Simulation summary

At the r2SCAN+rVV10 level, wurtzite GaN with Gd on 8.33% of the cation sites ((0001) film at +1% biaxial strain, one quasi-random Ga44Gd4N48 cell) (remark: not checked against measurements) shows a stiffened longitudinal acoustic velocity along c of 7.28 km s⁻¹.

At the harmonic transition-state theory on r2SCAN+rVV10//rev-vdW-DF2 level, the reaction AlH(hfac)* → Al(hfac)* + H* on Ir(111) (hfac: hexafluoroacetylacetonate) (remark: the same calculation in rev-vdW-DF2 missed its lab check on barriers; the barrier may be far too high, as the path may not begin at the reactant's lowest pose) shows a log10 of the reverse rate constant in s⁻¹ at 300 °C, per site at unit coverages of 10.4.